DFT results

| Compound | Theory | Remark | Highest optical phonon frequency at Γ [cm-1] | measured |
|---|---|---|---|---|
| NaCl-type magnesium telluride | HSEsol | without LO-TO splitting | 152 | MgTe (phase not stated): zone-centre TO phonon 235 cm⁻¹ (300 K, Raman spectroscopy) |